First-principles data

We ran transition-state theory on optB88-vdW//r2SCAN+rVV10 (no better than guessing on published processes) on the initial uptake of tricarbonyl(trimethylenemethane)ruthenium after the inhibitor methanethiol (100 Pa; a layer with a one-molecule gap in each cell wherever it stays) on bare TiN(100) versus amorphous Si3N4 with 4.3 NH2 and 4.3 NH per nm² (precursor at 10 Pa) (remark: r2SCAN+rVV10 missed its lab check on sticking probabilities; first steps on ideal surfaces, not a film's selectivity; one patch of a glass that a learned potential made; the limits are for a further step that takes 1 s or no time; the slab has a lower form; this approach missed its lab check on selectivity; uptake on TiN(100) is rough) and found that its lower-bound log₁₀ uptake-rate ratio, TiN(100)/Si3N4, at 150 °C is -15.4, its lower-bound log₁₀ uptake-rate ratio, TiN(100)/Si3N4, at 250 °C is -12.8, its lower-bound log₁₀ uptake-rate ratio, TiN(100)/Si3N4, at 350 °C is -11.0, its upper limit of the common logarithm of the ratio of the uptake rate on the (100) surface of TiN to that on Si3N4 at 150 °C is -10.5, its upper limit of the common logarithm of the ratio of the uptake rate on the (100) surface of TiN to that on Si3N4 at 250 °C is -7.5 and its upper limit of the common logarithm of the ratio of the uptake rate on the (100) surface of TiN to that on Si3N4 at 350 °C is -6.6.